Computed values

HfZr2Al intermetallic (space group #123) / optPBE-vdW / D(E) averaged from about 0.2 eV below to about 0.2 eV above EF: 0.768 states/eV per atom
AuN2Te (space group P-1) / HSE06+D3(BJ) / average volume per atom: 26 Å³ per atom
Br2ClHK4 (space group #10), (001) plane strained biaxially by +2.25% / PBEsol+D3 / strain energy: 1.415 meV atom⁻¹ / half-trace of the in-plane stress tensor (compression negative): 0.479 GPa
indium aluminum oxide InAlO3 (space group #11) / hybrid DFT (HSE06) (remark: without LO-TO splitting) / ω_max(Γ): 802 cm^-1
magnesium manganese mercury telluride MgMn2Hg2Te5 (space group #44) / r²SCAN+rVV10 (remark: not the ground state) / total magnetic moment per atom: 1.0 μB/atom
In2Al2PAs3 (space group P3m1) / CAM-B3LYP / calculated Eg (direct): 3.930 eV
Ca2CuAl7 intermetallic (space group #99) / DFT (r2SCAN) / D(E) averaged from about 0.2 eV below to about 0.2 eV above EF: 0.235 states/eV per atom
yttrium selenide Y2Se3 (space group #15) / PET-MAD-S 1.6 (machine-learned potential) / average volume per atom: 29 Å³ per atom
CCa2Co2Ge2 (space group #12) / DFT (LDA) / calculated band gap: 0.0 eV
AsS3Sc (space group #161) / r²SCAN+D3(BJ)-ATM / electron band mass: 1.60 m₀
BaInN (space group P4/nmm) / DFT (r2SCAN) / average volume per atom: 24 Å³ per atom
GeMgS4Zn (space group #82), same cell size and shape as CdZnGeS4 / DFT (PBEsol) / ε(0): 9
Rh2PdZn3 intermetallic (space group #123) / optPBE-vdW / D(E) averaged from about 0.2 eV below to about 0.2 eV above EF: 0.435 states/eV per atom
Ag2Au intermetallic (space group #139), (001) plane strained biaxially by +3% / EAM (force field) (remark: without LO-TO splitting) / ω_max(Γ): 151 cm^-1
Ca2InO6Sb (space group #12) / DFT (r2SCAN) / lowest optical phonon frequency at Γ (imaginary shown as negative): 59.42 cm^-1
D022 Al3Hf (space group #139) / hybrid DFT (HSE06) / average volume per atom: 17 Å³ per atom
bulk Janus 3R-MoSSe, at a pressure of 6 GPa / r²SCAN+D3(BJ) / lowest optical phonon frequency at Γ (imaginary shown as negative): 219.7 cm^-1
magnesium scandium germanide Mg2ScGe (space group #123) / rVV10 / D(E) averaged from about 0.2 eV below to about 0.2 eV above EF: 0.381 states/eV per atom / avg. Fermi velocity vF: 6.286 10⁵ m/s
ScHfP2 (space group P4/mmm) / BEEF-vdW / bulk modulus B0: 123 GPa
AlAsSeZn (space group #160) / DFT (PBEsol) / electron band mass: 0.11 m₀
GeRu3Si2Ti3 (space group #189) / PET-OMat-S (machine-learned potential) (remark: without LO-TO splitting) / ω_max(Γ): 403 cm^-1
ZrAgAl (space group P-6m2), +1.5% uniaxial strain along [0001] / DFT (PBEsol) / D(E) averaged from about 0.2 eV below to about 0.2 eV above EF: 0.674 states/eV per atom / avg. Fermi velocity vF: 3.685 10⁵ m/s / strain energy: 0.661 meV atom⁻¹ / σ_uniaxial (tensile > 0): 1.252 GPa
MgSeTe2Zn2 (space group #156) / DFT (PBEsol) / directionally averaged hole effective mass (harmonic mean): 0.244 m₀ / G_Hill: 19.09 GPa / polycrystalline Young's modulus (Hill): 50.59 GPa / stiffness matrix element C11: 77.00 GPa / stiffness matrix element C12: 33.69 GPa
NOP (space group #9) / hybrid DFT (HSE06) / calculated band gap: 6.7 eV
Mg4Sc4CoNi intermetallic (space group #65) / DFT (LDA) / calculated band gap: 0.0 eV
scandium aluminum nitride Sc3AlN (space group #65) / DFT (LDA) / ΔEf: -1.2 eV per atom
strontium zirconium lead oxide Sr4ZrPb3O12 (space group #2), (010) plane strained biaxially by +1.6% / DFT (PBEsol) / lowest optical phonon frequency at Γ (imaginary shown as negative): 63.07 cm^-1 / mean clamped-ion dielectric constant: 5.830 / long-wavelength index of refraction (isotropic average): 2.414
Al2SbAs (space group P4/mmm), -1.2% uniaxial strain along [110] / DFT (PBEsol) (remark: doubtful) / avg. Fermi velocity vF: 6.268 10⁵ m/s
Al3As2Sb (space group #186) / DFT (PBEsol) / lowest optical phonon frequency at Γ (imaginary shown as negative): 34.64 cm^-1
beta-Ga2Se3 (space group Cc) / hybrid DFT (HSE06) / calculated Eg (direct): 2.099 eV; vs measured: band gap 1.98 eV (β, 300 K, electrical)
sodium lutetium telluride NaLuTe2 (space group #166) / r²SCAN+rVV10 (remark: doubtful: it includes the strain energy of another functional's geometry) / ΔEf: -1.5 eV per atom
WAg2Cu intermetallic (space group #139) / DFT (r2SCAN) / D(E) averaged from about 0.2 eV below to about 0.2 eV above EF: 0.755 states/eV per atom / avg. Fermi velocity vF: 3.089 10⁵ m/s / isotropically averaged Drude plasma energy: 3.730 eV / in-plane Drude plasma frequency: 3.904 eV / c-axis Drude plasma frequency: 3.356 eV / ⟨ρλ⟩ (orientational average): 12.96 10⁻¹⁶ Ω m²